Computed values

monoclinic ZrO$_2$ (P2$_1$/c, monoclinic), C in an interstitial position (C$_{i}$), net spin 0 μB at charge +4 and 1 μB at charge +3, in a metastable form at charge +4 | HISS (remark: one charge is never the lowest (negative U); such values missed their lab check) | E(q = +4, R$_{eq}$ of q = +3) − E(q = +4, R$_{eq}$ of q = +4) 2.40 eV | electron–phonon coupling strength (Huang–Rhys factor) in charge state +4, from the geometry of charge state +3 46 | effective vibrational quantum ħΩ at charge +4 along the generalized coordinate Q between charge states +4 and +3 50 meV | E(q = +3, R$_{eq}$ of q = +4) − E(q = +3, R$_{eq}$ of q = +3) 2.03 eV | electron–phonon coupling strength (Huang–Rhys factor) in charge state +3, from the geometry of charge state +4 34 | effective vibrational quantum ħΩ at charge +3 along the generalized coordinate Q between charge states +4 and +3 58 meV
gaseous GaCl(OH2), name: aquachlorogallium | binary-encounter-Bethe (BEB) theory on G0W0 levels//ωB97X-D3(BJ) (remark: not checked against measurements) | total cross section for ionization by electron impact at 10 eV 0.132 Å² | total cross section for ionization by electron impact at 12 eV 0.751 Å² | total cross section for ionization by electron impact at 15 eV 2.13 Å² | total cross section for ionization by electron impact at 20 eV 4.28 Å² | total cross section for ionization by electron impact at 30 eV 7.03 Å² | total cross section for ionization by electron impact at 50 eV 9.17 Å²
clean RuO$_2$(110) surface, ordered monolayer of the carboxylic acid C19H38O2 (R-COOH → RCOO* + H*, R = octadecyl, H* on a surface anion), 2.55 molecules per nm², 1 per cell | optB88-vdW on rev-vdW-DF2 geometries (remark: not checked against measurements; r2SCAN+rVV10's magnetism here may be an artefact; noisy by about 0.05 eV) | WF of the uncoated surface 5.75 eV
a shorted capacitor of wurtzite Al0.67Sc0.33N (0001) between Pt(111) electrodes, 8 cation planes thick, ordered alloy with zigzag chains of the rarer cation, fcc Pt strained to fit the film, abrupt single-domain model, with Ga in place of all the outermost cations at its top interface, at the top electrode | PBEsol on r²SCAN+rVV10 geometries (remark: the same calculation in r2SCAN+rVV10 missed its lab check; includes any change in the interface's bonding) | electron barrier with polarization pointing away from the electrode minus that with it pointing toward the electrode -0.59 eV
non-crystalline In–Ga–Zn oxide with [In]:[Ga]:[Zn] = 3:2:1, In atom (bonded to 5 O; 3.07 Å from the defect) at interstitial H (charge -1; as a hydroxyl; nearest metals In at 2.4 Å, Zn at 2.4 Å, In at 2.5 Å, Ga at 2.6 Å and In at 3.1 Å) | r²SCAN (remark: not checked against measurements; a learned potential made the glass; metals trap two of the electrons, and in HSE06 such forms are almost never as stable as charge +1; without the cell's charged background, about 0.2 eV higher per unit of positive charge; with the core hole its sign may differ) | initial-state In 1s core-level binding energy shift relative to the In average in the defect-free film -0.20 eV | initial-state contribution to the In 1s binding energy shift, referenced to the same atom with no defect present 0.10 eV
anatase TiO2 with 1 In for Ti and 1 V for Ti in 16 formula units, lowest arrangement found, stress-free, space group P1, the ideal anatase cell's axes a ≤ b | PBEsol (remark: not checked against measurements) | unit-cell dimension a 3.777 angstrom | b-axis lattice constant 3.784 angstrom | unit cell parameter c 9.669 angstrom | formula unit volume V$_{fu}$ 34.55 Å3 | largest cell-angle deviation Δθ$_{max}$ from 90° 0.4 °
elementary step Si$_2$Cl$_6$(ads) → SiCl$_2$SiCl$_3$(ads) + Cl(ads) on CH$_2$CHCH$_2$-precovered (1.9 nm⁻²) δ-Ni$_2$Si(100) with Ni termination, indexed in the b < a < c setting, 1.05 nm² cell | harmonic transition-state theory on RPBE//rev-vdW-DF2 (remark: the saddle is mainly another motion than the bond's breaking; may be too fast, as any rise to the separated fragments isn't counted; the reactant is unbound in this method, so this means little) | base-10 logarithm of the forward reaction rate constant in s⁻¹ at 200 °C 7.0 | base-10 logarithm of the forward reaction rate constant in s⁻¹ at 300 °C 7.9 | base-10 logarithm of the forward reaction rate constant in s⁻¹ at 400 °C 8.5
amorphous HfO2 with 6.7 OH per nm², then modified (added HF: 1.7 per nm²), recoil ejection of HfF(OH) from the surface, kick along the outward normal to the group HfF(OH) as a whole, which has 4 Hf-O bonds to the surface and whose Hf lies 2.06 Å below the highest atom, 1.19 nm² cell at 0 K, one trajectory after a recoil of 10.69 eV, the departing fragment being the kicked atoms with any ligands that hung on them, less any that have broken away | r²SCAN molecular dynamics (remark: may be off, as the trajectory didn't conserve energy well; a learned potential made the glass) | inward force on the departing fragment at 264.75 fs 1.42 eV/Å | inward force on the departing fragment at 343.86 fs -0.54 eV/Å
non-crystalline In–Ga–Zn oxide with [In]:[Ga]:[Zn] = 1:2:1, O atom (neighbours Ga at 1.85 Å (which has 5 O), Zn at 1.93 Å (5 O), In at 2.06 Å (6 O)), defect-free, quenched sample 8, 1 eV broadening, energy scale calibrated to ZnO's measured peak | r²SCAN with a full core hole (remark: not checked against measurements; a learned potential made the glass) | O K-edge XANES peak height (absolute cross section, peak 1 of 2) 1.07 Mb | O K-edge absorption cross section at the 2nd of 2 peaks 0.40 Mb
Mo(111) with one Mo atom 0.7 Å below the surface replaced by Mg | BEEF-vdW on rescaled rev-vdW-DF2 geometries (remark: the same calculation in rev-vdW-DF2 missed its lab check on pure metals) | substitution energy of Mg for Mo relative to bulk Mg and bulk Mo 0.51 eV | seg. energy (ref. like site at depth 5.2 Å, negative favors this site) -0.76 eV
reaction in which ClO⁻ in water oxidizes the silicon–silicon bond of the Si model cluster SiH(SiH$_3$)F-SiH$_3$, 3 further explicit waters, etchant at 1 mol/L, multistep oxidation | ωB97M-V/C-PCM//B3LYP-D4 (remark: this method missed its lab check; no saddle was found, so a constrained structure stands in for it) | Gibbs energy of activation Δ‡G for TS1 measured from the isolated reactants (formation of the Si-O bond, 25 °C) 32.1 kJ/mol
indiffusion of atomic nitrogen at the silicon/titanium-terminated Ti$_5$Si$_3$(0001) surface, 2.1 N atoms/nm², from its most stable site on the surface to that up to 2.15 Å deep | RPBE + harmonic transition-state theory on rescaled rev-vdW-DF2 geometries and vibrations (remark: not checked against measurements) | log₁₀ k (T = 200 °C, k in s⁻¹) 6.5 | log₁₀ k (T = 300 °C, k in s⁻¹) 7.6 | log₁₀ k (T = 400 °C, k in s⁻¹) 8.4
AlFI$_2$ adsorbed on the (10-11) facet of Ni$_2$Al$_3$ with Al as the terminating layer | detailed balance with unit sticking on RPBE//rev-vdW-DF2 (remark: the same calculation in rev-vdW-DF2 missed its lab check on binding energies) | log10 k$_{des}$(200 °C) in s⁻¹ -2.9 | log10 k$_{des}$(300 °C) in s⁻¹ 0.5 | log10 k$_{des}$(400 °C) in s⁻¹ 2.9
a bilayer of GaSe-type GaInS2 (S-Ga-In-S from the bottom) on SnS2 in AbC BccB stacking, sites lettered from the bottom, anions in capitals, strained to a common lattice | HSE06-D3(BJ) on r²SCAN+rVV10 geometries (remark: not checked against measurements; sensitive to the layer spacing, which this method didn't relax) | energy relative to AbC AbbA stacking 2.19 meV per unit cell
gaseous Co(SiH3)(CO)3, name: tricarbonyl(silyl)cobalt | ωB97M-V//ωB97X-D3(BJ) | excess-electron MO character beyond the occupied free-atom AO shells in the rearranged anion 5 % | root-mean-square radius of the orbital occupied by the excess electron in the rearranged anion 2.0 angstrom
otherwise Cl-covered Si(001)-2×1, reaction F* + H* → HF(g) (recombinative desorption) at the two atoms of one dimer (Ge-F and Ge-H), 2.36 nm² cell | transition-state theory on r²SCAN+rVV10 (remark: this method missed its lab check on barriers) | log₁₀(k/s⁻¹) for barrier crossing at 400 °C 0.6 | log₁₀(k/s⁻¹) for barrier crossing at 600 °C 3.5 | log₁₀(k/s⁻¹) for barrier crossing at 800 °C 5.4 | log₁₀(k/s⁻¹) for barrier crossing at 1000 °C 6.6
oxygen interstitial close to the amorphous ZrO$_2$/amorphous Al$_2$O$_3$ interface, 5.3 Å into the amorphous ZrO2 from interface 1, bonded to 3 Zr at charge +2, bonded to 3 Zr at charge -2 | TASK (remark: one site in one model; a metastable level in HSE06; not converged with the cell's size; its depth differs with its charge; the same calculation in HSE06 missed its lab check) | -1/-2 CTL referenced to the VBM of amorphous ZrO$_2$ 1.16 eV
one Ag adatom at the triangular-microfaceted B step of the Au(111) surface | r²SCAN+rVV10 | adatom energy at the step bottom relative to the terrace -0.587 eV
GaN (10-10) slab with every top Ga bonded to one OH and every top N to one H, after swapping 2.0 OH/nm² for F, reaction OH(surface) + 1/2 F2(g) → F(surface) + 1/2 O2(g) + 1/2 H2(g), 0.99 nm² cell | HSE06//r²SCAN+rVV10 (remark: not checked against measurements) | cumulative average reaction energy up to this coverage, starting from zero -0.58 eV
aqueous cleavage of the Ge-O bond of Ge(GeH3)3-OH (a cluster model of germanium) by HF2⁻, 3 further explicit waters, etchant at 1 mol/L, associative path | ωB97M-V/SMD//B3LYP-D4 (remark: this method missed its lab check; no saddle was found, so a constrained structure stands in for it; in ωB97M-V/SMD it lies below a neighboring minimum, so is no barrier from that side) | Gibbs energy of activation Δ‡G for TS1 measured from the isolated reactants (formation of the Ge-F bond, 25 °C) 37.1 kJ/mol
aqueous cleavage of the Si-O bond of Si(CH$_3$)$_2$-O in the ring Si(CH$_3$)$_2$O(SiH$_2$O) (a cluster model of a low-k organosilicate) by OH⁻, 3 further explicit waters, etchant at 1 mol/L, direct path with no adduct | r²SCAN-D4/SMD//B3LYP-D4 (remark: this method missed its lab check) | Gibbs free energy barrier at 25 °C (largest rise from the reactants or any preceding minimum) 35.6 kJ/mol | log10 of the per-bond transition state theory rate in s⁻¹ at 25 °C in 1 M etchant 6.6
the gas-phase dissociative ionization e⁻ + WOCl4(AsH3) → WOCl4⁺ + AsH3 + 2 e⁻ | CCSD(T)//ωB97X-D3(BJ) (remark: not checked against measurements; some of this molecule's thresholds have a large triples correction) | thermodynamic threshold energy at 0 K 10.73 eV
aqueous Si(OSiH3)2(O⁻)-OSiH3, before any attack on the bond shown by the dash | B3LYP-D4/C-PCM (remark: continuum solvation is poor at so high a charge) | silicon–oxygen separation along the bond to the leaving group 1.660 angstrom
amorphous In-Ga-Zn oxide (In:Ga:Zn = 10:1:1), O atom (bonded to 3 In; 3.86 Å from the defect) at interstitial H (charge -1; as a hydroxyl; nearest metals Ga at 2.5 Å, In at 2.7 Å, In at 2.9 Å, In at 2.9 Å and In at 2.9 Å) | LAK on r²SCAN geometries (remark: such values missed their lab check; a learned potential made the glass; metals trap two of the electrons, and in HSE06 such forms are almost never as stable as charge +1; the sign means little, as η is near 1) | C_Q(¹⁷O) 2.62 MHz
gaseous AlH(NEt2), name: (diethylamido)hydridoaluminium | binary-encounter-Bethe (BEB) theory on G0W0 levels//ωB97X-D3(BJ) (remark: not checked against measurements) | k$_{ion}$ (Maxwellian electrons, k$_{BT}$ = 2 eV) 8.9e-16 m³/s | k$_{ion}$ (Maxwellian electrons, k$_{BT}$ = 3 eV) 5.5e-15 m³/s | k$_{ion}$ (Maxwellian electrons, k$_{BT}$ = 5 eV) 3e-14 m³/s | k$_{ion}$ (Maxwellian electrons, k$_{BT}$ = 10 eV) 1.4e-13 m³/s
rutile GeO2 (P42/mnm), Nb on Ge's site, in its lowest form at each charge | r²SCAN (remark: the supercell may bias an open shell's anisotropy; not checked against measurements) | lowest eigenvalue of the elastic dipole tensor in charge state 0 (positive for lattice expansion) 7.3 eV | middle principal value of the elastic dipole tensor P$_{ij}$ at q = 0 (positive = expands the crystal) 14.5 eV | elastic dipole tensor, max. principal value (q = 0, > 0 for expansion) 20.9 eV
α-cristobalite SiO$_2$(101) at a single-silanol coverage of 4.9 groups/nm², etch step (*NH)SiF(CH3)2 + HCl(g) → *NH2 + SiClF(CH3)2(g) (HCl breaking the last Si-N back bond), 1.63 nm² cell | r²SCAN+rVV10 | shift in the out-of-plane dipole per cell relative to the pre-step surface (positive toward vacuum, after reaction and loss of any volatile product) -0.25 e Å
Sn on W's site in amorphous W39Si23N38, mean over sites | PBEsol on r²SCAN geometries (remark: not checked against measurements; a learned potential made the glass; some hops end in hardly any well; only 1 site gave a value; sites were chosen for an easy hop of the host's atom) | ΔQ relative to W self-diffusion (ΔE$_m$ − E$_b$, vacancy mechanism, E$_b$ > 0 for attraction) -0.08 eV
interstitial H in amorphous SnO2, 156-atom sample no. 3, Fermi level at the conduction band minimum, against ½H2 | HSE06 (remark: a learned potential made the glass; not checked against measurements) | formation energy at the most stable site in charge state +1 -1.82 eV | defect formation energy at the lowest-energy site (q = -1, only the hydride counted for q = -1) 0.93 eV
a free-standing (011) film of 8 cation layers cut from monoclinic (P21/c) Hf0.5Zr0.5O2, Hf and Zr in alternate planes, with 1 HCl taken up on each face per 38 Å² cell | r²SCAN+rVV10 (remark: not checked against measurements; sensitive to the arrangement of H; the k-mesh can miss a band edge) | bulk-based electron affinity of the surface with the higher vacuum level 3.77 eV | bulk-referenced electron affinity (lower-vacuum-level side) 3.67 eV
F impurity at the Σ5 (310)[001] symmetric tilt grain boundary in face-centered cubic Al, substituting on the most open Al site, one solute atom per 1.01 nm² | r²SCAN (remark: this method missed its lab check; the solute relaxes over 1 Å off that site) | segregation energy from its most stable form, off the lattice sites beside an empty Al site, in bulk Al (negative if bound) -0.63 eV
hexagonal V$_2$AlC (P6$_3$/mmc, hexagonal), Al-site Cd (Cd$_{Al}$) | PBEsol on r²SCAN geometries (remark: not checked against measurements) | dissolution energy of Cd with elemental bulk Cd and Al as reference states 1.11 eV